First-principles data

With transition-state theory on r²SCAN-D4//PBE0-D3(BJ), we obtain for the gas-phase reaction Zr(OtBu)4 + NH3 → Zr(NH2)(OtBu)3 + tBuOH (remark: not checked against measurements; the saddle lies below the separated products; the barrier from the reactants' complex may be much higher) a log10 k<sub>eff</sub> (s⁻¹) per molecule at 100 Pa co-reactant pressure and 300 °C of -2.7 and a log10 k<sub>eff</sub> (s⁻¹) per molecule at 100 Pa co-reactant pressure and 400 °C of -2.3.